Computed values

With r²SCAN, we obtain for ScZrInGa [P4mm] a formation energy per atom of -0.55 eV/atom.
With r²SCAN+rVV10, we obtain for TiCu5 [F-43m] a formation energy per atom of -0.02 eV/atom.
Calculations on LaSc5Zn4 [P4/mmm] with PBEsol yield a formation energy per atom of -0.29 eV/atom.
Calculations on Tl$_3$ClBr$_2$ [Immm] with r²SCAN+rVV10 yield a formation energy per atom of -1.11 eV/atom.